Simulation summary

DFT-r2SCAN gives CeGdCu2O2S2 [P4mm] a m_e* in the ab plane of 0.85 mₑ.